calcite-type AlBO₃ was studied in a learned potential, quasi-harmonic to first order, on a structure that the potential relaxed and DFT didn't, where its direction-averaged linear CTE at 300 K (MLIP) equals 5.1 ppm/°C, its average linear CTE (300–1000 K, MLIP) equals 7.0 ppm/°C, its Grüneisen parameter γ at 300 K (MLIP) equals 1.16, its thermal pressure coefficient αK_T at 300 K (MLIP) equals 3.36 MPa/K, its αa(300 K) from a machine-learned interatomic potential equals 3.2 ppm/°C and its linear thermal expansivity parallel to b at T = 300 K (machine-learned force field) equals 3.2 ppm/°C.
Within a learned potential, quasi-harmonic to first order, on a structure that the potential relaxed and DFT didn't, CrB-type YSi is found to have a direction-averaged linear CTE at 300 K (MLIP) of 9.0 ppm/°C, an average linear CTE (300–1000 K, MLIP) of 9.7 ppm/°C, a Grüneisen parameter γ at 300 K (MLIP) of 1.48, a thermal pressure coefficient αK_T at 300 K (MLIP) of 2.61 MPa/K, an αa(300 K) from a machine-learned interatomic potential of 6.2 ppm/°C and a linear thermal expansivity parallel to b at T = 300 K (machine-learned force field) of 10.0 ppm/°C.
Within a learned potential, quasi-harmonic to first order, on a structure that the potential relaxed and DFT didn't, molybdenum boride (MoB₃) (R-3m, No. 166) is found to have a direction-averaged linear CTE at 300 K (MLIP) of 4.1 ppm/°C, an average linear CTE (300–1000 K, MLIP) of 5.8 ppm/°C, a Grüneisen parameter γ at 300 K (MLIP) of 1.25, a thermal pressure coefficient αK_T at 300 K (MLIP) of 3.31 MPa/K, an αa(300 K) from a machine-learned interatomic potential of 3.3 ppm/°C and a linear thermal expansivity parallel to b at T = 300 K (machine-learned force field) of 3.3 ppm/°C.
intermetallic W₇Mo₂₄Pt (Fm-3m, No. 225) was studied in a learned potential, quasi-harmonic to first order, on a structure that the potential relaxed and DFT didn't, where its direction-averaged linear CTE at 300 K (MLIP) equals 5.0 ppm/°C, its average linear CTE (300–1000 K, MLIP) equals 5.3 ppm/°C, its Grüneisen parameter γ at 300 K (MLIP) equals 1.68, its thermal pressure coefficient αK_T at 300 K (MLIP) equals 4.16 MPa/K, its αa(300 K) from a machine-learned interatomic potential equals 5.0 ppm/°C and its linear thermal expansivity parallel to b at T = 300 K (machine-learned force field) equals 5.0 ppm/°C.